DFT results

| Compound | Theory | Remark | Adatom adsorption energy E_ads (gas-phase atom as zero, negative if bound) [eV] |
|---|---|---|---|
| Cu/Cu(2 ML)/Mo(110) (single adatom, pseudomorphic film) | RPBE | the same calculation in r2SCAN+rVV10 missed its lab check on metal adatoms; the adatom is partly embedded, or the surface buckles under it; the added element's arrangement is assumed | -2.486 |
| a single W adatom on Cu(100) with a quarter monolayer of S | r2SCAN+rVV10 | this method missed its lab check on metal adatoms; the adatom is metastable, as it's lower once it enters or rearranges the surface; the added element's arrangement is assumed | -4.732 |
| Ge adatom on Rh(111) | r2SCAN+rVV10 | not checked against measurements; the slab's magnetism may be an artefact | -5.392 |
| single Ru atom adsorbed on the Pt(111) surface at a biaxial tensile strain of 3% | r2SCAN+rVV10 | this method missed its lab check on metal adatoms; the slab's magnetism may be an artefact | -5.197 |